Simulation summary

Q: What does PBEsol+DMFT give for a thin film exposing the (110) face of Fe2Ge (about 11 Å thick, with Co for the outermost Fe)?
A: The largest lasting moment of a d shell in the paramagnet is 1.591 μB and the largest instantaneous moment of a d shell is 2.211 μB.

Task: estimate the DFT-PBEsol result for a K dopant on a Ba site in Ga3Au4Ba2Sb [C222, orthorhombic] (1 in 6).
Answer: density of states within about 0.4 eV of the Fermi level 0.456 states/eV per atom

Q: What does DFT-HSE06 give for spinel V2FeO4?
A: The largest spin moment on one atom is 3.580 μB.

Q: What does DFT-r2SCAN give for In3Ca9O2 [P-3m1, trigonal]?
A: The density of states within about 0.4 eV of the Fermi level is 0.658 states/eV per atom.

Q: What does DFT-PBEsol give for Cu4ICl3 [P-43m, cubic] (remark: doubtful)?
A: The static dielectric constant is 9.3.

Task: estimate the DFT-HSE06 result for a neutral missing Pt atom (site 2 of 3) in Zn2PdPt5 [Pbam, orthorhombic] (32-atom cell).
Answer: density of states within about 0.4 eV of the Fermi level 0.609 states/eV per atom

Task: estimate the r2SCAN+SOC result for a Ge dopant on a C site (next to 3 Mo and 1 W) in MoW2SiC4 [P3m1, trigonal] (1 in 16).
Answer: density of states within about 0.4 eV of the Fermi level 0.429 states/eV per atom

Task: estimate the DFT-HSE06 result for Sn4Sc4Mg4PN11 [P1, triclinic] (middle pair) (remark: doubtful: the reference from which the result counts may be unsound).
Answer: interaction energy of the pair (negative for attraction) -0.206 eV

Task: estimate the DFT-PBEsol result for an Al dopant on a Ga site in Ga2HgPo4 [I-42m, tetragonal] (1 in 10).
Answer: substitution energy -0.09 eV

Q: What does TM give for a S dopant on an O site (site 1 of 2) in YGe2TaO8 [I-4m2, tetragonal] (12.5% S)?
A: The median energy of the optical transitions is 7.267 eV.

Q: What does HSEsol give for the (100) surface of InMg2SrGe [I4mm, tetragonal] (4.5 Å film)?
A: The calculated band gap is 0.00 eV.

Q: What does DFT-r2SCAN give for neutral Mg on the Zn site in ZnPd2Mg [I4/mmm, tetragonal] (32-atom cell)?
A: The mean outward shift of the defect site's first shell of neighbours is 0.029 Å and the largest shift of a host atom is 0.030 Å.

Task: estimate the DFT-PBEsol result for V7Ta6 [R-3m, rhombohedral] (remark: without LO-TO splitting).
Answer: highest zone-center phonon frequency 353 cm⁻¹

Task: estimate the DFT-HSE06 result for neutral Ga on the Rh site (5-fold site) in GaRh3Y2Ge4 [P-4m2, tetragonal] (30-atom cell, from the pure elements) (remark: doubtful: it includes the strain energy of another functional's geometry).
Answer: formation energy 1.21 eV

Q: What does DFT-HSE06 give for a thin film exposing the (110) face of ZrPbF6 (about 9 Å thick, with H for the outermost F)?
A: The electron affinity is 2.62 eV.

Q: What does DFT-PBEsol give for neutral Ti on the Ni site (site 2 of 3) in Ni3Pt4TiSi8 [Pm, monoclinic] (32-atom cell)?
A: The density of states within about 0.4 eV of the Fermi level is 0.432 states/eV per atom.